Simulation summary

[r²SCAN] Cu4ZnFeGe2S8 in Amm2, (102) facet, ZnGeS2-terminated, with Cu2S2 beneath, from the bulk band edges: EA = 4.4 eV
[r²SCAN] NaNb3O8 in Ibam, (011) facet, O-terminated, with O beneath, from the bulk band edges: EA = 5.5 eV